Simulation summary

compound; case; theory; remark; shortest bond length Si-Ni [Å]; longest bond length Si-Ni [Å]; bond length Si-O (to the adsorbate) [Å]; bond length Si-Ru (to the adsorbate) [Å]
NiSi(010) (clean surface, Pnma indexing, b = shortest axis); "surface Si atom (bonded to 3 Ni, and to O and Ru of the adsorbate; 0.2 Å above the adsorbate-free surface's top heavy atom) beside reacted RuO4 (split into O3Ru (on Ni and Si) and O (on Si)), adsorbed at an areal density of 0.89/nm²"; r2SCAN+rVV10; "the thin slab distorts; the surface is metastable, as it has a lower form; other products may be lower"; 2.30; 2.34; 1.69; 2.73